Compound  Symmetry  System  Theory  Remark  Surface energy σ [J/m^2]
MnFeS3  P21/m  (010) surface, 6.5 Å film  GGA-PBEsol  doubtful  0.73
Sc2In3  P4/m  (100) surface, 3.5 Å film  GGA-PBEsol  -  1.19
ordered Cd0.6Hg0.4S0.8Te0.2 (010) surface  Imm2, #44  8.5 Å thick layer  PET-OMat-S (machine-learned potential)  -  0.21
Sc3Au2Ga4 (001) surface  C2/m, #12  7.3 Å thick layer  rev-vdW-DF2  doubtful: it includes the strain energy of another functional's geometry  1.22
CoCu  R-3m  (11-20) surface, 7.4 Å film  r2SCAN+rVV10  -  2.53
Pt2NiSi4 (11-20) surface  R-3m, #166  5.7 Å thick layer  SevenNet-0 (machine-learned potential)  -  0.92
Ca5As4P4 (010) surface  C2/m, #12  12.1 Å thick layer  r2SCAN+D3(BJ)  -  0.81
LaY2Ni4Zn2 (010) surface  C2/m, #12  4.1 Å thick layer  GGA-PBEsol  -  1.41